Calculated properties

| Compound | Symmetry | Theory | Density of states N(E) averaged over approximately E<sub>F</sub> ± 0.4 eV [states/eV per atom] |
|---|---|---|---|
| palladium germanide (Pd<sub>2</sub>Ge) | No. 139 | DFT (PBEsol) | 0.348 |